Calculated properties

compound & symmetry & case & method & adsorption energy of CO in the RPA [eV] \\
\hline
Sc2HfTiIr4 & Pmm2 & (001) slab & RPA, on RPBE's structures & -1.75 \\